ordered Mg₀.₂₅Zn₀.₇₅O (space group P3m1) ((11-20) biaxial strain, ε∥ = -3.6%, ε⊥ = 0) was studied in GGA-PBEsol, where its electron band mass equals 0.22 m₀.
ScGe₂SbSe₅ (space group P3m1) was studied in GGA-PBEsol (remark: doubtful), where its electron band mass equals 0.55 m₀.
ScInO3 (space group Cm) was studied in GGA-PBEsol, where its electron band mass equals 0.33 m₀.
Cd₃STe₂ (space group Cm) (-1.2% biaxial strain parallel to (001)) was studied in r²SCAN, where its electron band mass equals 0.10 m₀.